First-principles data

the reaction NH3* → NH2* + H* on Rh(211) precovered with 1.7 (EtCp) per nm², 1.78 nm² cell by RPBE//rev-vdW-DF2 (remark: the clean surface's cell may differ in width) => transition-state destabilisation relative to the clean surface, both energies referenced to the gas (positive = less stable) 0.43 eV